the gas-phase reaction AlF3(NH2Me) → AlF3 + MeNH2 was studied in ωB97M(2)//PBE0-D3(BJ) (remark: this method missed its lab check), where its reaction enthalpy for bond cleavage at 298 K equals 179.5 kJ/mol.
Within PBE0-D3(BJ), the gas-phase reaction Cu(hfac)(py) → Cu(hfac) + pyridine (hfac: hexafluoroacetylacetonato, py: pyridine) (remark: this method missed its lab check) is found to have a reaction enthalpy for bond cleavage at 298 K of 153.8 kJ/mol and a reaction entropy change at 298 K, 1 bar of 161 J/(mol K).
Within CCSD(T)//PBE0-D3(BJ), the gas-phase reaction GeHMe3 → GeHMe2 + Me is found to have a reaction enthalpy for bond cleavage at 298 K of 336.3 kJ/mol.
Within ωB97M(2)//PBE0-D3(BJ), the gas-phase reaction Ti(iBu)(NMe2)3 → Ti(NMe2)3 + iBu is found to have a reaction enthalpy for bond cleavage at 298 K of 269.6 kJ/mol.
the gas-phase reaction Ga(NMe2)2(OiPr) → Ga(NMe2)2 + OiPr was studied in CCSD(T)//PBE0-D3(BJ) (remark: not checked against measurements), where its reaction enthalpy for bond cleavage at 298 K equals 395.4 kJ/mol.
the gas-phase reaction TeCl(NHtBu) → TeCl + NHtBu was studied in ωB97M-V//PBE0-D3(BJ) (remark: not checked against measurements; spin-orbit coupling is treated only roughly), where its reaction enthalpy for bond cleavage at 298 K equals 216.5 kJ/mol, its ΔG (298 K, 1 bar) equals 167 kJ/mol, its ΔG (500 K, 1 bar) equals 131 kJ/mol and its ΔG (700 K, 1 bar) equals 96 kJ/mol.
Within ωB97M-V//PBE0-D3(BJ), the gas-phase reaction Si2H6 → SiH3 + SiH3 is found to have a reaction enthalpy for bond cleavage at 298 K of 323.8 kJ/mol, a ΔG (298 K, 1 bar) of 276 kJ/mol, a ΔG (500 K, 1 bar) of 244 kJ/mol and a ΔG (700 K, 1 bar) of 212 kJ/mol.
the gas-phase reaction AuMe3(NMe3) → AuMe3 + NMe3 was studied in ωB97M-V//PBE0-D3(BJ) (remark: this method missed its lab check), where its reaction enthalpy for bond cleavage at 298 K equals 119.5 kJ/mol, its ΔG (298 K, 1 bar) equals 66 kJ/mol, its ΔG (500 K, 1 bar) equals 31 kJ/mol and its ΔG (700 K, 1 bar) equals -3 kJ/mol.
the gas-phase reaction GeMe2Cl2 → GeMeCl2 + Me was studied in ωB97M(2)//PBE0-D3(BJ), where its reaction enthalpy for bond cleavage at 298 K equals 340.4 kJ/mol.
the gas-phase reaction Ga(NHMe)3 → Ga(NHMe)2 + NHMe was studied in PBE0-D3(BJ) (remark: not checked against measurements), where its reaction enthalpy for bond cleavage at 298 K equals 324.1 kJ/mol and its reaction entropy change at 298 K, 1 bar equals 173 J/(mol K).
the gas-phase reaction SnF(OH)3 → SnF(OH)2 + OH was studied in CCSD(T)//PBE0-D3(BJ) (remark: not checked against measurements), where its reaction enthalpy for bond cleavage at 298 K equals 372.6 kJ/mol.
the gas-phase reaction In(guan)3 → In(guan)2 + guan (guan: N,N'-diisopropyl-2-dimethylamidoguanidinato) was studied in r2SCAN-D4//PBE0-D3(BJ) (remark: not checked against measurements), where its reaction enthalpy for bond cleavage at 298 K equals 299.5 kJ/mol.
the gas-phase reaction As(nPr)3 → As(nPr)2 + nPr was studied in CCSD(T)//PBE0-D3(BJ), where its reaction enthalpy for bond cleavage at 298 K equals 266.9 kJ/mol.
the gas-phase reaction MoO(OH)4 → MoO(OH)3 + OH was studied in ωB97M(2)//PBE0-D3(BJ) (remark: not checked against measurements), where its reaction enthalpy for bond cleavage at 298 K equals 306.0 kJ/mol.
the gas-phase reaction AlH2F → AlH2 + F was studied in r2SCAN-D4//PBE0-D3(BJ) (remark: not checked against measurements), where its reaction enthalpy for bond cleavage at 298 K equals 646.9 kJ/mol.
the gas-phase reaction GaH2(OEt) → GaH(OEt) + H was studied in ωB97M(2)//PBE0-D3(BJ) (remark: not checked against measurements), where its reaction enthalpy for bond cleavage at 298 K equals 334.0 kJ/mol.
the gas-phase reaction Co(CO)2(NO)(NCMe) → Co(CO)(NO)(NCMe) + CO (NCMe: acetonitrile) was studied in PBE0-D3(BJ) (remark: this method missed its lab check; the functionals disagree widely), where its reaction enthalpy for bond cleavage at 298 K equals 125.2 kJ/mol and its reaction entropy change at 298 K, 1 bar equals 166 J/(mol K).
the gas-phase reaction Ta(NEt)Me3 → Ta(NEt)Me2 + Me was studied in ωB97M-V//PBE0-D3(BJ), where its reaction enthalpy for bond cleavage at 298 K equals 341.3 kJ/mol, its ΔG (298 K, 1 bar) equals 297 kJ/mol, its ΔG (500 K, 1 bar) equals 265 kJ/mol and its ΔG (700 K, 1 bar) equals 234 kJ/mol.
Within ωB97M(2)//PBE0-D3(BJ), the gas-phase reaction W(vtms)(CO)5 → W(vtms)(CO)4 + CO (vtms: vinyltrimethylsilane) (remark: this method missed its lab check) is found to have a reaction enthalpy for bond cleavage at 298 K of 130.5 kJ/mol.
Within PBE0-D3(BJ), the gas-phase reaction BH2(NHtBu) → BH2 + NHtBu (remark: not checked against measurements) is found to have a reaction enthalpy for bond cleavage at 298 K of 561.7 kJ/mol and a reaction entropy change at 298 K, 1 bar of 179 J/(mol K).
the gas-phase reaction Si(allyl)(OMe)3 → Si(OMe)3 + allyl was studied in ωB97M-V//PBE0-D3(BJ) (remark: not checked against measurements), where its reaction enthalpy for bond cleavage at 298 K equals 345.6 kJ/mol, its ΔG (298 K, 1 bar) equals 292 kJ/mol, its ΔG (500 K, 1 bar) equals 254 kJ/mol and its ΔG (700 K, 1 bar) equals 216 kJ/mol.
Within PBE0-D3(BJ), the gas-phase reaction VF4 → VF3 + F is found to have a reaction enthalpy for bond cleavage at 298 K of 440.9 kJ/mol and a reaction entropy change at 298 K, 1 bar of 139 J/(mol K).
Within CCSD(T)//PBE0-D3(BJ), the gas-phase reaction MoO2(acac)2 → MoO2(acac) + acac (acac: acetylacetonato) (remark: not checked against measurements) is found to have a reaction enthalpy for bond cleavage at 298 K of 319.5 kJ/mol.
Within r2SCAN-D4//PBE0-D3(BJ), the gas-phase reaction SiMe3(nBu) → SiMe3 + nBu is found to have a reaction enthalpy for bond cleavage at 298 K of 337.6 kJ/mol.